Computed values

Q: What does r2SCAN+D4 give for rhombohedral ScGeTe3 (R-3)?
A: The mh* along the lightest direction is 0.30 m_0, the effective hole mass mh* along the direction of largest mass is 6.80 m_0, the energy separation to the next band at the valence band maximum is 0.00 eV and the electron Fermi surface complexity factor is 8.5.

Q: What does a calculation of effective masses (r2SCAN on HSE06's structure, without spin-orbit coupling) give for tetragonal Li2CaSbH (P4/mmm)?
A: The mh* along the lightest direction is 0.13 m_0, the effective hole mass mh* along the direction of largest mass is 0.37 m_0, the energy separation to the next band at the valence band maximum is 2.83 eV, the smallest splitting between the lowest and next conduction bands near the conduction band minimum is 0.00 eV and the minimum energy spacing between the highest and second-highest valence bands near the band edge is 2.69 eV.

Q: What does a calculation of effective masses (r2SCAN on HSE06's structure, without spin-orbit coupling) give for orthorhombic GaSbO4 (Cmmm)?
A: The mh* along the lightest direction is 1.10 m_0, the effective hole mass mh* along the direction of largest mass is 1.90 m_0, the energy separation to the next band at the valence band maximum is 0.70 eV, the smallest r2SCAN-calculated vertical energy difference between the electron band and the next band near the CB edge is 4.12 eV and the minimum energy spacing between the highest and second-highest valence bands near the band edge is 0.61 eV.

Task: estimate the a calculation of effective masses (r2SCAN on HSE06+D3's structure, without spin-orbit coupling) result for orthorhombic Cs2Se (Pnma).
Answer: mh* along the lightest direction 1.61 m_0, effective hole mass mh* along the direction of largest mass 3.80 m_0, energy separation to the next band at the valence band maximum 0.06 eV, smallest splitting between the lowest and next conduction bands near the conduction band minimum 0.16 eV and minimum energy spacing between the highest and second-highest valence bands near the band edge 0.00 eV

Q: What does a calculation of effective masses (r2SCAN on HSE06's structure, without spin-orbit coupling) give for NiAs-type MgSe?
A: The mh* along the lightest direction is 1.22 m_0, the effective hole mass mh* along the direction of largest mass is 2.46 m_0, the energy separation to the next band at the valence band maximum is 0.00 eV, the smallest splitting between the lowest and next conduction bands near the conduction band minimum is 3.91 eV and the minimum energy spacing between the highest and second-highest valence bands near the band edge is 0.00 eV.

Q: What does r2SCAN+D4 give for alpha-MoO3 (Pnma)?
A: The mh* along the lightest direction is 0.91 m_0, the effective hole mass mh* along the direction of largest mass is 15.14 m_0, the energy separation to the next band at the valence band maximum is 0.00 eV and the hole effective mass averaged in the layer plane is 1.21 m_0.

Q: What does a calculation of effective masses (r2SCAN on HSE06+D3's structure, without spin-orbit coupling) give for orthorhombic SiAsH (Cmc2_1)?
A: The mh* along the lightest direction is 0.85 m_0, the effective hole mass mh* along the direction of largest mass is 1.68 m_0, the energy separation to the next band at the valence band maximum is 0.43 eV, the smallest splitting between the lowest and next conduction bands near the conduction band minimum is 0.92 eV and the minimum energy spacing between the highest and second-highest valence bands near the band edge is 0.15 eV.

Task: estimate the DFT (r2SCAN) result for tetragonal NaMnBi (P4/nmm).
Answer: mh* along the lightest direction 0.34 m_0, effective hole mass mh* along the direction of largest mass 3.59 m_0, hole DOS mass 2.23 m_0, energy separation to the next band at the valence band maximum 0.00 eV, minimum energy spacing between the highest and second-highest valence bands near the band edge 0.00 eV and splitting between the spin-up and spin-down valence band maxima 0.00 eV

Task: estimate the a calculation of effective masses (r2SCAN on HSE06's structure, without spin-orbit coupling) result for orthorhombic GaAlN2 (Pmn2_1).
Answer: mh* along the lightest direction 0.37 m_0, effective hole mass mh* along the direction of largest mass 12.1 m_0, energy separation to the next band at the valence band maximum 0.58 eV, smallest splitting between the lowest and next conduction bands near the conduction band minimum 0.41 eV and minimum energy spacing between the highest and second-highest valence bands near the band edge 0.06 eV

Task: estimate the a calculation of effective masses (r2SCAN on HSE06's structure, without spin-orbit coupling) result for trigonal LaHfSbO6 (P312).
Answer: mh* along the lightest direction 5.20 m_0, effective hole mass mh* along the direction of largest mass 10.54 m_0, energy separation to the next band at the valence band maximum 0.25 eV, smallest splitting between the lowest and next conduction bands near the conduction band minimum 1.51 eV and minimum energy spacing between the highest and second-highest valence bands near the band edge 0.04 eV

Q: What does a calculation of effective masses (r2SCAN on HSE06+D3's structure, without spin-orbit coupling) give for InBr (P213)?
A: The mh* along the lightest direction is 0.84 m_0, the effective hole mass mh* along the direction of largest mass is 0.84 m_0, the hole DOS mass is 2.07 m_0, the energy separation to the next band at the valence band maximum is 0.00 eV and the minimum energy spacing between the highest and second-highest valence bands near the band edge is 0.00 eV.

Task: estimate the a calculation of effective masses (r2SCAN on HSE06's structure, without spin-orbit coupling) result for TlCdF3 fluoroperovskite (Pm-3m).
Answer: mh* along the lightest direction 1.11 m_0, effective hole mass mh* along the direction of largest mass 1.11 m_0, energy separation to the next band at the valence band maximum 0.00 eV, smallest splitting between the lowest and next conduction bands near the conduction band minimum 3.14 eV, minimum energy spacing between the highest and second-highest valence bands near the band edge 0.00 eV and r2SCAN mean effective mass m* of the heavier carrier type 1.11 m_0

Task: estimate the a calculation of effective masses (r2SCAN on HSE06+D3's structure, without spin-orbit coupling) result for tetragonal CuI (P4/nmm).
Answer: mh* along the lightest direction 0.64 m_0, effective hole mass mh* along the direction of largest mass 0.88 m_0, energy separation to the next band at the valence band maximum 0.00 eV, smallest splitting between the lowest and next conduction bands near the conduction band minimum 0.99 eV and minimum energy spacing between the highest and second-highest valence bands near the band edge 0.00 eV
When CuI (γ, F-43m) is measured, the hole mass is 1.4 m_e.

Task: estimate the a calculation of effective masses (r2SCAN on HSE06's structure, without spin-orbit coupling) result for rhombohedral Na2SnTeO6 (R-3).
Answer: mh* along the lightest direction 1.88 m_0, effective hole mass mh* along the direction of largest mass 4.41 m_0, energy separation to the next band at the valence band maximum 0.00 eV, smallest r2SCAN-calculated vertical energy difference between the electron band and the next band near the CB edge 5.00 eV and minimum energy spacing between the highest and second-highest valence bands near the band edge 0.00 eV

Q: What does a calculation of effective masses (r2SCAN on HSE06's structure, without spin-orbit coupling) give for SnGeO4 (I-4)?
A: The mh* along the lightest direction is 9.20 m_0, the effective hole mass mh* along the direction of largest mass is 13 m_0, the energy separation to the next band at the valence band maximum is 0.20 eV, the smallest r2SCAN-calculated vertical energy difference between the electron band and the next band near the CB edge is 4.98 eV and the minimum energy spacing between the highest and second-highest valence bands near the band edge is 0.00 eV.

Task: estimate the r2SCAN+D4 result for α-ZrNCl (Pmmn).
Answer: mh* along the lightest direction 0.38 m_0, energy separation to the next band at the valence band maximum 0.97 eV and mean conduction-band effective mass parallel to the layers 0.38 m_0

Task: estimate the a calculation of effective masses (r2SCAN on HSE06+D3's structure, without spin-orbit coupling) result for ottemannite Sn2S3.
Answer: mh* along the lightest direction 0.56 m_0, effective hole mass mh* along the direction of largest mass 2.30 m_0, energy separation to the next band at the valence band maximum 0.27 eV, smallest splitting between the lowest and next conduction bands near the conduction band minimum 0.00 eV, minimum energy spacing between the highest and second-highest valence bands near the band edge 0.00 eV and energy separation between the CBM and the opposite-spin conduction band edge 0.00 eV

Task: estimate the a calculation of effective masses (r2SCAN on HSE06's structure, without spin-orbit coupling) result for trigonal Tl2TiF6 (P-3m1).
Answer: mh* along the lightest direction 1.38 m_0, effective hole mass mh* along the direction of largest mass 3.02 m_0, energy separation to the next band at the valence band maximum 0.44 eV, smallest splitting between the lowest and next conduction bands near the conduction band minimum 0.00 eV, minimum energy spacing between the highest and second-highest valence bands near the band edge 0.00 eV and r2SCAN mean effective mass m* of the heavier carrier type 16.16 m_0

Q: What does a calculation of effective masses (r2SCAN on HSE06's structure, without spin-orbit coupling) give for rhombohedral MgGa4N4 (R3m)?
A: The mh* along the lightest direction is 2.44 m_0, the effective hole mass mh* along the direction of largest mass is 7.12 m_0, the energy separation to the next band at the valence band maximum is 2.67 eV, the smallest splitting between the lowest and next conduction bands near the conduction band minimum is 1.43 eV and the minimum energy spacing between the highest and second-highest valence bands near the band edge is 0.24 eV.

Task: estimate the DFT (r2SCAN) result for trigonal CuZn4PS3 (P3m1).
Answer: mh* along the lightest direction 0.18 m_0, hole DOS mass 1.12 m_0, energy separation to the next band at the valence band maximum 0.00 eV, minimum energy spacing between the highest and second-highest valence bands near the band edge 0.00 eV and splitting between the spin-up and spin-down valence band maxima 0.00 eV

Task: estimate the a calculation of effective masses (r2SCAN on HSE06's structure, without spin-orbit coupling) result for rhombohedral Ca3Mg3Ge2S8 (R3m).
Answer: mh* along the lightest direction 0.13 m_0, effective hole mass mh* along the direction of largest mass 0.17 m_0, energy separation to the next band at the valence band maximum 2.15 eV, smallest splitting between the lowest and next conduction bands near the conduction band minimum 0.11 eV, minimum energy spacing between the highest and second-highest valence bands near the band edge 2.04 eV and m*_max (electrons and holes, all directions, r²SCAN) 0.46 m_0

Task: estimate the a calculation of effective masses (r2SCAN on HSE06's structure, without spin-orbit coupling) result for orthorhombic BeGeN2 (Pmc2_1).
Answer: mh* along the lightest direction 0.53 m_0, effective hole mass mh* along the direction of largest mass 1.97 m_0, energy separation to the next band at the valence band maximum 0.12 eV, smallest splitting between the lowest and next conduction bands near the conduction band minimum 1.22 eV and minimum energy spacing between the highest and second-highest valence bands near the band edge 0.05 eV

Task: estimate the a calculation of effective masses (r2SCAN on HSE06+D3's structure, without spin-orbit coupling) result for BaHI (P4/nmm).
Answer: mh* along the lightest direction 0.53 m_0, effective hole mass mh* along the direction of largest mass 0.99 m_0, energy separation to the next band at the valence band maximum 1.10 eV, smallest splitting between the lowest and next conduction bands near the conduction band minimum 1.25 eV and minimum energy spacing between the highest and second-highest valence bands near the band edge 0.98 eV

Q: What does a calculation of effective masses (r2SCAN on HSE06's structure, without spin-orbit coupling) give for trigonal Th2N2S (P-3m1)?
A: The mh* along the lightest direction is 0.66 m_0, the effective hole mass mh* along the direction of largest mass is 34.9 m_0, the energy separation to the next band at the valence band maximum is 1.72 eV, the smallest splitting between the lowest and next conduction bands near the conduction band minimum is 1.57 eV, the minimum energy spacing between the highest and second-highest valence bands near the band edge is 0.84 eV and the r2SCAN mean effective mass m* of the heavier carrier type is 0.98 m_0.